| Crystal | Space group | System | Theory | Density of states N(E) averaged over approximately E<sub>F</sub> ± 0.4 eV [states/eV per atom] |
|---|---|---|---|---|
| tetragonal CaCuAs | I4<sub>1</sub>md | neutral As on the Cu site (AsCu), cell size N<sub>atoms</sub> = 30 | LDA | 0.258 |
| tetragonal TaCu<sub>2</sub>Al | P4mm | - | GGA-PBEsol | 0.383 |